Computed values

At the RPBE level, the (001) surface of rock-salt InP in Fm-3m (10.9 Å film) shows a work function of 4.58 eV. Measurements on InP (zincblende, F-43m) find a work function of 4.65 eV.
According to PBE, the ZrMoN<sub>2</sub>(11-20) surface in P-6m2, #187 (6.0 Å film) has a work function of 3.57 eV.
At the PBE level, the Ni<sub>2</sub>Ga<sub>3</sub>(0001) surface in P-3m1, #164 (14.8 Å film) shows a work function of 4.45 eV.
At the LDA level, the fcc Ni(111) surface (8.0 Å film) shows a work function of 5.33 eV. Experimentally, the (111) surface of Ni (Fm-3m) has a work function of 5.22 eV (fcc, single crystal, (111) face, thermionic emission).
According to RPBE, the W<sub>4</sub>BO(100) surface in I-4m2, #119 (6.5 Å film) has a work function of 4.15 eV.
At the PBE level, a (111) film of Au (about 12 Å thick, with Pt for the outermost Au) shows a work function of 5.74 eV.
At the PBEsol level, the MnP-type CrP(100) surface in Pnma, #62 (10.6 Å film) (remark: doubtful) shows a work function of 4.98 eV.
At the r2SCAN level, the CuCrS<sub>2</sub>(11-20) surface in R3m, #160 (3.5 Å film) shows a work function of 5.01 eV.